DFT results

1. RbNaNiF6 (F-43m): r2SCAN+U density 3.57 g/cm³, energy above competing phases 50 meV/atom